Calculated properties

[HSE06] BPt3 (space group P6322): electronic DOS in a window of about ±0.2 eV centered on the Fermi energy = 0.275 states/eV per atom
[r2SCAN] ZrPt6Al (space group P4/mmm): electronic DOS in a window of about ±0.2 eV centered on the Fermi energy = 0.479 states/eV per atom
[r2SCAN] rock-salt NZr (space group Fm-3m), shear strain of +6.75% between the [001] and [110] directions: electronic DOS in a window of about ±0.2 eV centered on the Fermi energy = 0.310 states/eV per atom, ⟨vF⟩ = 10.38 10⁵ m/s, shear stress τ = 8.403 GPa
[PBEsol] GdOSbTa (space group P4/nmm): electronic DOS in a window of about ±0.2 eV centered on the Fermi energy = 0.560 states/eV per atom, spin polarisation of the electronic states near the Fermi level = 11.54 %, largest single-site spin moment (m_max) = 6.758 μ_B
[PBEsol] HfPd (space group P4/nmm): electronic DOS in a window of about ±0.2 eV centered on the Fermi energy = 0.820 states/eV per atom
[LDA] FeLu2O6Zn (space group R-3): electronic DOS in a window of about ±0.2 eV centered on the Fermi energy = 0.550 states/eV per atom, spin polarisation of the electronic states near the Fermi level = -100 %, largest single-site spin moment (m_max) = 1.668 μ_B
[LDA] AlNiZnZr (space group P-6m2): electronic DOS in a window of about ±0.2 eV centered on the Fermi energy = 0.337 states/eV per atom
[r2SCAN] CuLuPdSn (space group F-43m), in the unit cell of ScPdCuSn: electronic DOS in a window of about ±0.2 eV centered on the Fermi energy = 0.293 states/eV per atom, ⟨vF⟩ = 6.745 10⁵ m/s
[LDA] Ag2LaZn3 (space group P6/mmm): electronic DOS in a window of about ±0.2 eV centered on the Fermi energy = 0.483 states/eV per atom
[HSE03+SOC] GePt3Ru3Si2 (space group P-62m): electronic DOS in a window of about ±0.2 eV centered on the Fermi energy = 0.620 states/eV per atom
[r2SCAN] AgCuIr2 (space group P4/mmm), in the unit cell of RuIr2Cu: electronic DOS in a window of about ±0.2 eV centered on the Fermi energy = 1.470 states/eV per atom, ⟨vF⟩ = 3.159 10⁵ m/s, ħω_p (directional average) = 7.014 eV, bare in-plane plasma frequency ωp,ab = 7.589 eV, c-axis Drude plasma frequency = 5.690 eV, orientation-averaged ρλ product = 4.854 10⁻¹⁶ Ω m²
[HSE06] IrNbTaTi (space group F-43m), -0.5% (001) biaxial strain: electronic DOS in a window of about ±0.2 eV centered on the Fermi energy = 0.650 states/eV per atom, ⟨vF⟩ = 4.242 10⁵ m/s, ΔE vs. the undeformed cell = 1.117 meV/atom, direction-averaged in-plane stress σip (positive for tension) = -2.210 GPa
[HSE06] hcp Mg (space group P63/mmc), -2.4% uniaxial strain along [11-20]: electronic DOS in a window of about ±0.2 eV centered on the Fermi energy = 0.366 states/eV per atom, ⟨vF⟩ = 10.29 10⁵ m/s
[HSE06] CdPt2Zn (space group Pmmm): electronic DOS in a window of about ±0.2 eV centered on the Fermi energy = 0.173 states/eV per atom, ⟨vF⟩ = 12.67 10⁵ m/s
[PBEsol] Cu2GeLa2Mg2Si3 (space group C2): electronic DOS in a window of about ±0.2 eV centered on the Fermi energy = 0.414 states/eV per atom, arithmetic mean of the Voigt and Reuss shear moduli = 50.07 GPa, E_VRH = 125.8 GPa, Poisson's ratio (Hill) = 0.256, polycrystalline P-wave velocity = 5.320 km/s, speed of sound (shear waves, polycrystal) = 3.046 km/s
[optPBE-vdW] MgScTa (space group P3m1): electronic DOS in a window of about ±0.2 eV centered on the Fermi energy = 0.648 states/eV per atom, ⟨vF⟩ = 2.840 10⁵ m/s, ħω_p (directional average) = 2.824 eV, bare in-plane plasma frequency ωp,ab = 3.325 eV, c-axis Drude plasma frequency = 1.350 eV, orientation-averaged ρλ product = 24.00 10⁻¹⁶ Ω m²
[r2SCAN] Al3Rh2 (space group P-3m1): electronic DOS in a window of about ±0.2 eV centered on the Fermi energy = 0.545 states/eV per atom
[PBEsol+SOC] NbW2 (space group Fd-3m): electronic DOS in a window of about ±0.2 eV centered on the Fermi energy = 1.028 states/eV per atom
[r2SCAN] AlCuPt2 (space group Pmmm): electronic DOS in a window of about ±0.2 eV centered on the Fermi energy = 0.224 states/eV per atom, ⟨vF⟩ = 8.912 10⁵ m/s, ħω_p (directional average) = 6.401 eV, orientation-averaged ρλ product = 12.21 10⁻¹⁶ Ω m²
[rVV10] NbF4 (space group I4/mmm), -2% uniaxial strain along [100]: electronic DOS in a window of about ±0.2 eV centered on the Fermi energy = 0.667 states/eV per atom, ΔE vs. the undeformed cell = 5.113 meV/atom, uniaxial stress (tension positive) = -6.254 GPa
[PBEsol] NiAl4 (space group R-3m): electronic DOS in a window of about ±0.2 eV centered on the Fermi energy = 0.376 states/eV per atom
[r2SCAN] NbTa2 (space group Fd-3m): electronic DOS in a window of about ±0.2 eV centered on the Fermi energy = 1.245 states/eV per atom, ħω_p (directional average) = 3.485 eV, orientation-averaged ρλ product = 11.73 10⁻¹⁶ Ω m²
[LDA] MoN (space group P63/mmc): electronic DOS in a window of about ±0.2 eV centered on the Fermi energy = 0.367 states/eV per atom
[r²SCAN+rVV10] PtTe5 (space group Cmmm): electronic DOS in a window of about ±0.2 eV centered on the Fermi energy = 0.279 states/eV per atom